DFT results

Task: estimate the PET-OMat-S (machine-learned potential) result for PtAg in Pmmn.
Answer: formation enthalpy -0.02 eV atom⁻¹

Task: estimate the HSE06 hybrid DFT result for CuRh$_{2}$Zr in Fm$\bar{3}$m.
Answer: formation enthalpy -0.72 eV atom⁻¹

Task: estimate the HSE06 hybrid DFT result for ilmenite-type VCuO$_{3}$ in R$\bar{3}$.
Answer: formation enthalpy -1.78 eV atom⁻¹

Task: estimate the DFT-LDA result for HfTa2W3 in Cmm2.
Answer: formation enthalpy 0.03 eV atom⁻¹

Q: What does r2SCAN meta-GGA give for Ir$_{2}$RuW in I4/mmm?
A: The formation enthalpy is -0.24 eV atom⁻¹.

Task: estimate the r2SCAN+SOC result for RhTi$_{2}$N in R$\bar{3}$m.
Answer: formation enthalpy -1.30 eV atom⁻¹

Q: What does GGA-PBEsol give for SnZn$_{2}$Zr$_{2}$ in Cmmm?
A: The formation enthalpy is -0.44 eV atom⁻¹.

Q: What does HSE06 hybrid DFT give for LaNiO3 in Imma?
A: The formation enthalpy is -2.23 eV atom⁻¹.

Task: estimate the AM05 result for GaCo$_{2}$La in R$\bar{3}$m.
Answer: formation enthalpy -0.30 eV atom⁻¹

Task: estimate the optB88-vdW result for Sn$_{5}$GeS$_{2}$Se$_{2}$Te$_{2}$ in Cm.
Answer: formation enthalpy -0.42 eV atom⁻¹

Task: estimate the r2SCAN+SOC result for Mo2Al3 in C2/m.
Answer: formation enthalpy -0.22 eV atom⁻¹

Q: What does GGA-PBEsol give for ZrTiGe in P-62m?
A: The formation enthalpy is -0.83 eV atom⁻¹.

Q: What does RPA@r2SCAN give for VWCSi in Pmm2?
A: The formation enthalpy is -0.04 eV atom⁻¹.

Task: estimate the MACE-MPA-0 (machine-learned potential) result for PbSn$_{3}$Ge$_{8}$ in Cm.
Answer: formation enthalpy 0.09 eV atom⁻¹

Q: What does WC give for IrLaC$_{2}$ in Cmcm (remark: doubtful: it includes the strain energy of another functional's geometry)?
A: The formation enthalpy is -0.34 eV atom⁻¹.

Task: estimate the r2SCAN meta-GGA result for SnGeC in P3m1.
Answer: formation enthalpy 1.08 eV atom⁻¹